DFT results

formula & system & functional & remark & result \\
\hline
gas-phase dissociative electron attachment e⁻ + Hf(OMe)4(CO) → Hf(OMe)4⁻ + CO & - & r2SCAN-D4//ωB97X-D3(BJ) & not checked against measurements & thermodynamic threshold energy at 0 K 0.73 eV \\
the gas-phase dissociation BMe2 → BMe + CH3 & - & PBE0-D3(BJ)//ωB97X-D3(BJ) & not checked against measurements & BDE(0 K) 3.45 eV \\
low-density a-InGaZnO$_4$ model with ρ = 4.75 g·cm⁻³ & O atom (bonded to 3 Ga; 3.94 Å from the defect) at interstitial H (charge +1; as a hydroxyl; nearest metals Ga at 2.4 Å, Ga at 2.6 Å, Zn at 2.7 Å, Zn at 2.9 Å and In at 3.2 Å) & HSE06 on r2SCAN geometries & such values missed their lab check; a learned potential made the glass & ¹⁷O QCC (C_Q) 5.62 MHz \\
SiO$_2$(101) (α-cristobalite, single SiOH: 4.9 nm⁻²) & C atom (in C9H17HfN2O3; bonded to 2 H, N and O) of the adsorbed product of the step O-Hf(C5H5)(NMe2)2* + O3 → O-Hf(C5H5)(NMe2)(NMeCH2-OOOH)* (earlier: HfCp(NMe2)3 binds at O-H and loses NMe2 as HNMe2), surface coverage 0.61 nm⁻² & PBEsol ΔSCF on r2SCAN+rVV10 geometries & its lab check passed, but had no case like this; the product may have lower forms & C 1s core-electron binding energy (CEBE) from the adsorbate-free substrate's vacuum level on a scale anchored to one measured line 292.62 eV \\
Mg on Mo's site in free-standing monolayer 2H-MoTe2 & - & r2SCAN+rVV10 & a lower bound, as the guest's own compounds aren't counted; not checked against measurements & Mo-rich formation energy for charge state q = 0, with magnesium supplied from its hcp metal 2.03 eV; Te-rich formation energy for charge state q = 0, with magnesium supplied from its hcp metal 1.37 eV \\
indium gallium oxide (amorphous, 1 In per 1 Ga) & In atom (neighbours O at 2.10, 2.21, 2.22 and 2.28 Å; H at 1.77 Å; nearest metal Ga at 3.29 Å; 1.77 Å from the defect) at interstitial H (charge -1; as H on metal; nearest metals In at 1.8 Å, Ga at 2.7 Å, In at 2.8 Å, Ga at 2.9 Å and Ga at 3.1 Å) & HSE06 ΔSCF on r2SCAN geometries & not checked against measurements; a learned potential made the glass; usually not the lowest form at this charge; without the cell's charged background, about 0.2 eV higher per unit of positive charge & E$_B$(In 3d) − ⟨E$_B$(In 3d, defect-free film)⟩ -0.31 eV \\
gaseous CoCl2(PH3)⁻ & triplet, anion of: dichloro(phosphine)cobalt & ωB97X-D3(BJ) & - & energy of zero-point vibrations 0.774 eV; lowest harmonic vibrational wavenumber 24 1/cm; harmonic wavenumber of the highest-frequency mode 2425 1/cm \\
single Co adatom on Ru(0001) with Si in a quarter of its top layer & - & RPBE & not checked against measurements; the added element's arrangement is assumed & minimum activation energy for surface diffusion by hopping 0.457 eV; adatom–substrate atom exchange barrier 0.639 eV \\